Computed values

According to r²SCAN+rVV10, C32H34B2N4O4 (P-1, no. 2) has a field gradient Vzz (B) of 3.24 ×10²¹ V/m², a field gradient's asymmetry (B) of 0.40, a quadrupole coupling size (B) of 3.18 MHz and a highest NQR line (B) of 1.63 MHz.
At the r2SCAN level, Pd13Sb2 (P-1, no. 2) shows a field gradient Vzz (Sb) of -5.21 ×10²¹ V/m², a field gradient's asymmetry (Sb) of 0.92, a quadrupole coupling size (Sb) of 68.5 MHz and a highest NQR line (Sb) of 18.4 MHz.
According to r²SCAN+U, KHgCrF6 (P-31c, no. 163) has a field gradient Vzz (K) of -0.198 ×10²¹ V/m², a field gradient's asymmetry (K) of 0.01, a quadrupole coupling size (K) of 0.289 MHz, a highest NQR line (K) of 0.145 MHz, a field gradient Vzz (Cr) of 0.26 ×10²¹ V/m² and a field gradient's asymmetry (Cr) of 0.03.
At the r2SCAN level, LuMn6Sn6 (P6/mmm, no. 191) shows a field gradient Vzz (Lu) of 1.90 ×10²¹ V/m², a field gradient's asymmetry (Lu) of 0.94, a quadrupole coupling size (Lu) of 160 MHz, a highest NQR line (Lu) of 31.0 MHz, a field gradient Vzz (Mn) of -4.07 ×10²¹ V/m² and a field gradient's asymmetry (Mn) of 0.58.